Formula, Symmetry, System, Theory, V/N [A^3/atom]
Ba1 Ir1 O2, Cmcm, +2% biaxial strain in the (010) plane, PET-OMAD-S (machine-learned potential), 17.4
C2H4N2Te2, P21/c, -, HSE06+D3, 16.5